DFT results

When BaCa4Zn5 [P4/mmm, tetragonal] is calculated with r²SCAN, the Ba 5d PDOS at E_F (states/eV/Ba atom) is 0.86, the Ca 3d PDOS at E_F (states/eV/Ca atom) is 0.60 and the Zn 3d PDOS at E_F (states/eV/Zn atom) is 0.005. We ran r²SCAN on Ti8CN4 [R-3m, rhombohedral] and found that its lightness in the CIE L*a*b* color space is 77, its redness (a*) is 0.00, its CIELAB yellow-blue coordinate b* is 0.00 and its chroma (C*_ab) is 0.00. When Cs2RuBr6 [Fm-3m, cubic] is calculated with r²SCAN+rVV10, the electron band mass is 2.70 m₀. When Sr3Fe2(SeO3)6 [R-3c, rhombohedral] is calculated with r²SCAN+U, the occupation n_3d per Fe atom is 5.6, the band center ε_3d − E_VBM of occupied Fe states is -5.81 eV, the occupation n_4p per Se atom is 2.1, the band center ε_4p − E_VBM of occupied Se states is -4.69 eV, the occupation n_2p per O atom is 5.0 and the band center ε_2p − E_VBM of occupied O states is -2.55 eV.